Simulation summary

compound & space group & method & energy of mixing from Ga4TeSe2S and In4TeSe2S in the P2/m structure [meV/atom] \\
\hline
ordered In₀.₂₅Ga₀.₇₅Te₀.₂₅Se₀.₅S₀.₂₅ & Pm & HSE06+D3 & 19.99 \\